* La2Ir3CuGe4 (No. 115): DFT (r2SCAN) unsigned quadrupole coupling constant (QCC) of Cu 16.2 MHz, highest NQR transition frequency for Cu 8.10 MHz
* C5H8F4N2O (No. 15): r²SCAN+rVV10 unsigned quadrupole coupling constant (QCC) of N 9.56 MHz, highest NQR transition frequency for N 8.05 MHz
* Ba2IBrF2 (No. 99): r²SCAN+rVV10 unsigned quadrupole coupling constant (QCC) of Br 20.7 MHz, highest NQR transition frequency for Br 10.3 MHz, principal component of the electric field gradient at the fluorine site -0.59 ×10²¹ V/m², electric field gradient asymmetry η at the fluorine nucleus 0.83
* LaRuGe3 (No. 107): DFT (r2SCAN) unsigned quadrupole coupling constant (QCC) of Ru 16.3 MHz, highest NQR transition frequency for Ru 4.88 MHz
* CrH2Br6 (No. 15): r²SCAN+U+rVV10 unsigned quadrupole coupling constant (QCC) of H 0.120 MHz, highest NQR transition frequency for H 0.091 MHz
* LaMgN3 (No. 2): DFT (r2SCAN) unsigned quadrupole coupling constant (QCC) of Mg 4.44 MHz, highest NQR transition frequency for Mg 1.30 MHz
* barylite-2O BaBe2Si2O7: DFT (r2SCAN) unsigned quadrupole coupling constant (QCC) of Be 0.281 MHz, highest NQR transition frequency for Be 0.145 MHz, principal component of the electric field gradient at the silicon site 2.41 ×10²¹ V/m², electric field gradient asymmetry η at the silicon nucleus 0.59
* Sc2CoPt (No. 123): DFT (r2SCAN) unsigned quadrupole coupling constant (QCC) of Co 15.8 MHz, highest NQR transition frequency for Co 3.39 MHz
* Zr2TaTe6 (No. 12): r²SCAN+rVV10 unsigned quadrupole coupling constant (QCC) of Ta 1306 MHz, highest NQR transition frequency for Ta 274 MHz
* SrCuGa3 (Cmcm): DFT (r2SCAN) unsigned quadrupole coupling constant (QCC) of Cu 6.52 MHz, highest NQR transition frequency for Cu 3.62 MHz
* Sr2Au3Al4Sb (No. 115): DFT (r2SCAN) unsigned quadrupole coupling constant (QCC) of Sb 287 MHz, highest NQR transition frequency for Sb 86.0 MHz
* CaScPd6 (No. 123): DFT (r2SCAN) unsigned quadrupole coupling constant (QCC) of Sc 1.05 MHz, highest NQR transition frequency for Sc 0.224 MHz